| compound | case | method | remark | lower bound on the orders of magnitude by which uptake is faster on W(110) than on Si3N4 at 150 °C | lower bound on the orders of magnitude by which uptake is faster on W(110) than on Si3N4 at 250 °C | lower bound on the orders of magnitude by which uptake is faster on W(110) than on Si3N4 at 350 °C | upper bound on log10 of the uptake-rate ratio, W(110) to Si3N4, at 150 °C | upper bound on log10 of the uptake-rate ratio, W(110) to Si3N4, at 250 °C | upper bound on log10 of the uptake-rate ratio, W(110) to Si3N4, at 350 °C |
|---|---|---|---|---|---|---|---|---|---|
| pristine W(110) compared with an amorphous Si3N4 surface carrying 4.3 NH2 and 4.3 NH groups per nm² | initial uptake of HfCl4 after the inhibitor C6H6 (100 Pa; a full layer wherever it stays), precursor at 10 Pa | transition-state theory on rev-vdW-DF2//r2SCAN+rVV10 (no better than guessing on published processes) | this method missed its lab check on sticking probabilities; first steps on ideal surfaces, not a film's selectivity; one patch of a glass that a learned potential made; the limits are for a further step that takes 1 s or no time; the slab has a lower form; this approach missed its lab check on selectivity; uptake on Si3N4 may be too high; uptake on W(110) is rough | -14.5 | -15.2 | -15.6 | -2.6 | -3.0 | -3.3 |